B3LYP-D4/C-PCM with no outer waters gives aqueous [TeO2(C6H4O2)(OH)2]²⁻ (octahedral, singlet, ligand bound by 2 phenolic O; ligand, in any protonation state: catecholate) a max. harmonic vib. freq. of 3756 cm^-1.
HISS + one-dimensional multiphonon theory with HSE06 coupling predicts that the (Nb_Hf–Si_Hf) defect complex in monoclinic HfO₂ [P2₁/c] (net spin 2 μB at charge -1 and 1 μB at charge -2, in a metastable form at charge -2) (remark: such values missed their lab check badly, and real capture can be far faster) has a σn(T = 300 K) for direct multiphonon capture of an electron at a defect of charge -1 of 1.1e-17 cm².
PBEsol on HSE06 geometries gives B on Si's site next to interstitial K in alpha-quartz SiO2 [P3221] (charge +1, spin 1/2, about C1 symmetry, nucleus: B with 3 O at 1.35 to 1.38 Å, part of the defect, 2.79 Å from the atom with the most spin) an isotropic ¹¹B hyperfine coupling constant of -0.56 MHz, an axial part b of the boron-11 hyperfine tensor (where A∥ = a + 2b) of 0.89 MHz, a nuclear quadrupole coupling constant of ¹¹B of 2.96 MHz and a spin density integrated over the atom's Voronoi cell of 0.000 electrons.
optB88-vdW//rev-vdW-DF2 gives the reaction Me-amd* → CH3NC(CH3)NCH2* + H* on Ru(10-15) precovered with 23.6 B per nm² (1.35 nm² cell, Me-amd: N,N'-dimethylacetamidinate) (remark: not checked against measurements; the surface itself rearranges; the layer rearranges into a higher form than its reference, and a lower one may exist; the search may have missed a lower arrangement of the layer) a ΔrE for separately adsorbed species of -0.74 eV.
DD-PBE0 on HSE06 geometries gives Pt_Si in β-SiC (3C polytype, charge -1, spin 3/2, about Td symmetry) a total carbon spin population of 1.53 electrons, a total platinum spin population of 0.84 electrons and a total silicon spin population of 0.63 electrons.
rev-vdW-DF2 predicts that an ordered monolayer of the thiol C11H24OS (R-SH → RS* + H*, R = 11-hydroxyundecyl, H* on a surface anion) on unmodified ZrO₂(1̄11) in the monoclinic phase (4.51 molecules per nm², 2 per cell) (remark: not checked against measurements; protons moved, so the layer isn't quite the equation's product) has a SAM formation energy per molecule vs the unfunctionalized surface and gas-phase precursor (negative if exothermic) of -2.07 eV and an energy change per unit area on reaction of the gas with the uncoated surface (negative if energy is released) of -9.3 eV/nm².
GGA-PBEsol predicts that the band of the rock of CH3 bonded to N (the higher in wavenumber of 2 such; one mode per cell) at the reacting site after the step SiMe3(NMe2) → SiMe3* + NMe2* on InAs(110), clean surface (1.6 nm² cell) (remark: not checked against measurements; the product may have lower forms) has an IR intensity per cell with the field normal to the surface of 0.0 km/mol.
r2SCAN meta-GGA gives Ru diffusion along the Σ7 (321)[-111] symmetric tilt grain boundary in fcc Rh (remark: this method missed its lab check) a substitutional Ru energy relative to the most stable Ru site there of 0.00 eV, an energy of the Ru_Rh–V_Rh pair relative to the most stable Ru state there of 1.01 eV and a Ru interstitial(cy) energy relative to the Ru ground-state configuration there of 1.66 eV.
TASK gives interstitial O near the interface of SiO2 on Si(111) (0.7 Å into the Si from interface 1, bonded to 2 Si at charge 0, bonded to 2 Si at charge -2) (remark: one site in one model; its rebonding leaves an atom further out short of a bond; the same calculation in HSE06 missed its lab check) an effective electron correlation energy, U_eff, of the defect in charge state -1 of -2.38 eV.
GGA-PBEsol predicts that the band of the bend of NH bonded to two Si (2 modes per cell) at the reacting site before the step N-H* + SiHCl3 → N-SiHCl2* + HCl on (0001) face of beta-Si₃N₄ carrying 6.0 NH₂ sites and 6.0 NH sites per nm² (1.5 nm² cell) (remark: not checked against measurements; rough, from few k-points) has a per-cell infrared absorption intensity summed over x and y in the surface plane of 400 km/mol.
GGA-PBEsol gives Ti on Nb's site at the 1/2⟨111⟩ edge dislocation in Nb [Im-3m] (Burgers vector 1/2⟨111⟩, line along ⟨112⟩, glide plane (110), one defect per 8.0 Å of line) a Ti nearest-neighbour distance in bulk of 2.84 Å and a Löwdin atomic charge on Ti (bulk) of 0.40 e.
r2SCAN meta-GGA predicts that an In atom (bonded to 5 O and 1 H; to 6 O without the defect; 2.04 Å from the defect) at an O vacancy holding two H (charge +2; as one H on metal and a hydroxyl; the missing O was bonded to 1 In, 1 Ga and 1 Zn; nearest metals Ga at 2.0 Å, In at 2.2 Å, Zn at 2.2 Å, Ga at 3.2 Å and Ga at 3.8 Å) in amorphous In-Ga-Zn oxide (In:Ga:Zn = 1:4:1) (remark: such values missed their lab check, which had only other elements; a learned potential made the glass) has an indium-115 quadrupolar coupling C_Q of -291 MHz and an asymmetry parameter η of the electric field gradient tensor of 0.28.
ωB97X-D3(BJ) predicts that the transition state of the gas-phase ligand metathesis of SnCl₂ with SiH₂Cl₂ yielding SnHCl and SiHCl₃ (singlet path) has a length of the developing silicon–chlorine bond of 2.30 Å and a Mayer bond index for the forming Si-Cl bond of 0.69.
r2SCAN meta-GGA predicts that an O atom (bonded to 2 Ga and 1 Zn; 2.73 Å from the defect) at interstitial H (charge -1; as a hydroxyl; nearest metals Ga at 2.4 Å, In at 2.5 Å, Ga at 2.5 Å, Zn at 2.6 Å and Zn at 2.6 Å) in amorphous In-Ga-Zn oxide (In:Ga:Zn = 5:1:6) (remark: not checked against measurements; a learned potential made the glass; it may ionize in a larger cell; metals trap two of the electrons, and in HSE06 such forms are almost never as stable as charge +1; includes a lasting rearrangement of the glass; without the cell's charged background, about 0.2 eV higher per unit of positive charge; with the core hole its sign may differ) has an initial-state contribution to the O 1s binding energy shift from the average over O atoms in the defect-free film of 0.12 eV and a defect-induced initial-state shift in the O 1s binding energy of the same atom of -0.28 eV.
HSE06 on r²SCAN geometries gives an O atom (bonded to 3 Ga at 1.85 to 1.89 Å) (the 2nd highest in coupling of 3 such) in Ga-Zn-O in the amorphous phase (Ga:Zn at. ratio 5:1) (defect-free, quenched sample 6) (remark: such values missed their lab check; a learned potential made the glass) a ¹⁷O NMR quadrupolar coupling parameter C_Q of 5.48 MHz.
GGA-PBEsol predicts that Caᵢ in wurtzite BeO (in the lowest form on its migration path) (remark: depends on the cell's size; not checked against measurements) has a relaxation volume for q = +2, EF at the VBM of 23.3 Å3 and a relaxation volume in charge state +2 with the Fermi level at the conduction band minimum of 38.7 Å3.
rev-vdW-DF2 gives Mo(CO)₆ on Si-terminated tetragonal MoSi₂(112) in the presence of preadsorbed iodine (4.8 × 10¹⁴ atoms/cm²) (1.65 nm² cell) (remark: this method missed its lab check on clean surfaces; an adsorbed state may be short-lived; it binds differently on the clean surface) a ΔΔE_ads vs. clean surface (positive = weaker binding) of 0.17 eV.
BEEF-vdW on rev-vdW-DF2 geometries predicts that an ordered monolayer of the thiol C8H18S (R-SH → RS* + ½ H2, R = octyl) on bare CoSi2(111), ending in a Si-Co-Si trilayer (4.1 molecules per nm², 2 per cell) (remark: this kind of calculation missed its lab check; such changes were mostly too negative) has a work function change upon coating of -1.74 eV.
transition-state theory with Eckart tunneling on ωB97M-V//ωB97X-D3(BJ) gives the homogeneous gas-phase protolytic reaction between BBr₃ and H₂O₂ producing BBr₂OOH and HBr (remark: this method missed its lab check on rates) a log₁₀ of the rate coefficient in cm³ molecule⁻¹ s⁻¹ at 100 °C in the high-pressure limit of -19.2, a log₁₀ of the rate coefficient in cm³ molecule⁻¹ s⁻¹ at 200 °C in the high-pressure limit of -18.1, a log₁₀ of the rate coefficient in cm³ molecule⁻¹ s⁻¹ at 300 °C in the high-pressure limit of -17.4 and a log₁₀ of the rate coefficient in cm³ molecule⁻¹ s⁻¹ at 400 °C in the high-pressure limit of -16.8.
RPBE ΔSCF on r²SCAN+rVV10 geometries predicts that a C atom (in CH3Al; bonded to 3 H and Al) of reacted AlMeCl2 (split into CH3Al (on Co) and 2 × Cl (on Co)) on clean (0001) surface of cobalt (coverage 1.19 per nm²) (remark: not checked against measurements; other products may be lower; the hole is probably overscreened in this small cell) has a core-level C 1s binding-energy shift (relative to C bonded to 3 H and Al in gaseous AlMeCl2, after adding the adsorbate-free surface's work function) of -1.97 eV.
HSE06 on r²SCAN geometries gives an O atom (bonded to 1 In and 3 Zn; 3.92 Å from the defect) at an O vacancy holding one H (charge -1; as H on metal; the missing O was bonded to 1 In and 3 Zn; nearest metals Zn at 1.3 Å, In at 2.0 Å, Zn at 2.1 Å, Zn at 2.3 Å and Zn at 3.1 Å) in amorphous In-Zn oxide (In:Zn = 1:3) (remark: such values missed their lab check; a learned potential made the glass; it may ionize in a larger cell; metals trap two of the electrons, and in HSE06 such forms are almost never as stable as charge +1) a ¹⁷O NMR quadrupolar coupling parameter C_Q of -2.45 MHz.
r2SCAN meta-GGA predicts that aluminum at the coincidence-lattice interface of rhodium (111) with the (0001) face of β-phase Si₃N₄ (one solute atom per 1.56 nm², matched at 25:3 surface cells, rotated by 30°, Si3N4 strained by 2% and 2%) (remark: not checked against measurements; an idealized interface, with no sites tried inside the Si3N4; the fracture surfaces are metastable; the host has moments that may be an artifact; includes a transfer of charge that parted faces wouldn't have) has a free-surface segregation energy of a solute from a substitutional site in bulk Rh to the Si₃N₄ fracture surface (negative if bound) of 0.52 eV.
DD-PBE0 on HSE06 geometries predicts that Si on Hf's site next to Si on Hf's site in HfSiO4 [I41/amd] (charge +1, spin 1/2, about C1 symmetry, nucleus: Hf with 8 O at 2.11 to 2.28 Å, 4.55 Å from the atom with the most spin) (remark: the isotropic part lacks core polarization) has a ¹⁷⁷Hf Fermi contact hyperfine interaction of -1.26 MHz and a ¹⁷⁷Hf dipolar HFC A_dip (A∥ = A_iso + 2A_dip) of 0.05 MHz.
HSE06 (partly with r²SCAN force constants) + T-matrix and Boltzmann transport gives Niᵢ in bixbyite In₂O₃ (charge +2, 2 unpaired electrons, no free-carrier scattering, 1e20 defects/cm³) (remark: the same calculation in r2SCAN missed its lab check on dopants that give free carriers; the defect's scattering is probably a little low; leaves out scattering by the defect's spin or reorientation) a phonon thermal conductivity at 200 K of 17.1 W m⁻¹ K⁻¹, a phonon thermal conductivity at 400 K of 8.22 W m⁻¹ K⁻¹ and a phonon thermal conductivity at 600 K of 5.72 W m⁻¹ K⁻¹.
r²SCAN+rVV10 gives lanthanum-doped tetragonal HfO₂ (space group P42/nmc) with La on 6.25% of its cation sites and compensating vacancies on 1.56% of its O sites (clamped to the polar phase's (111) plane at +3% biaxial strain, in its own lowest orientation, one quasi-random Hf30La2O63 cell) (remark: the tetragonal cell is distorted, and is tetragonal only on average) a mean Bader net atomic charge on lanthanum of 2.16 e, a mean Bader net atomic charge on hafnium of 2.73 e and a mean Bader net atomic charge on oxygen of -1.37 e.
optB88-vdW//rev-vdW-DF2 gives conversion of the ring species cyclo[CH₂CH₂CH₂CHCH]* to cyclo[CH₂CH₂CHCHCH]* with release of H* onto Si/Ti-terminated Ti₅Si₃(0001) (remark: not checked against measurements; the program warned about an electronic state) a ΔrE for separately adsorbed species of -0.78 eV.
BEEF-vdW on rev-vdW-DF2 geometries gives an ordered monolayer of the carboxylic acid C13H10O2 (R-COOH → RCOO* + ½ H2, R = biphenyl-4-yl) on (110) face of bare tungsten (3.54 molecules per nm², 1 per cell) (remark: this kind of calculation missed its lab check; such changes were mostly too negative; a carboxylate has bent over, and binds through its carbon too) a work function change upon coating of -0.82 eV.
RPBE on r²SCAN geometries gives V migration by the interstitial mechanism in NiSi2 [Fm-3m] (remark: not checked against measurements; a lower path may be missing) an activation energy for migration in three dimensions of 4.94 eV and a dissolution energy of V at the rate-limiting saddle point (reference: bulk vanadium) of 4.44 eV.
r²SCAN+rVV10 predicts that the reaction Y* + CH3COOH(g) → Y(CH3COO)* + H* (on O) at a top Y atom (originally bonded to 5 O) on clean Y₂O₃(111), bixbyite (D5_3) structure (1.94 nm² cell) (remark: not checked against measurements; a state may be metastable) has a reaction energy of the ligand uptake step of -2.82 eV.
r²SCAN-D4/SMD//B3LYP-D4 predicts that the aqueous oxidation of the Si-Ge bond of Si(GeH3)3-GeH3 (a cluster model of SiGe) by H2O2 with HCl (3 further explicit waters, etchant at 1 mol/L, its parts already together, one-step oxidation) (remark: this method missed its lab check; ωB97M-V's barriers for Ge and SiGe are far above those from measured etch rates) has a maximum Gibbs energy rise from the reactants or any minimum to a later transition state at 25 °C of 98.7 kJ/mol and a per-bond log10 TST rate (rate in s⁻¹) for 1 M preassociated etchant at T = 25 °C of -4.5.
transition-state theory with Eckart tunneling on r²SCAN-D4//ωB97X-D3(BJ) predicts that the gas-phase abstraction Rh(EtCp)(CO)2 + Cl → Rh(cyclo[C(CH2CH2)CHCHCHCH])(CO)2 + HCl (remark: not checked against measurements; the pair may be trapped as a complex) has a log₁₀ of the rate coefficient in cm³ molecule⁻¹ s⁻¹ at 100 °C in the high-pressure limit of -9.4, a log₁₀ of the rate coefficient in cm³ molecule⁻¹ s⁻¹ at 200 °C in the high-pressure limit of -9.4, a log₁₀ of the rate coefficient in cm³ molecule⁻¹ s⁻¹ at 300 °C in the high-pressure limit of -9.4 and a log₁₀ of the rate coefficient in cm³ molecule⁻¹ s⁻¹ at 400 °C in the high-pressure limit of -9.4.
r2SCAN meta-GGA predicts that an O vacancy (charge +1; the missing O was bonded to 3 Ga; nearest metals Ga at 1.6 Å, Ga at 2.1 Å, Ga at 2.2 Å, Ga at 3.1 Å and Zn at 3.3 Å) in Ga-Zn-O in the amorphous phase (Ga:Zn at. ratio 2:1) (remark: not checked against measurements; a learned potential made the glass; this form is never the stable one in HSE06) has a standard deviation of the full EPR spectrum due to In, Ga and H hyperfine splittings of 87.8 mT, a square root of the second central moment of the full EPR spectrum due to In, Ga and H hyperfine interactions without the nucleus contributing most of 10.6 mT and a spin participation ratio (as a fraction of a cell of about 170 atoms) of 0.036.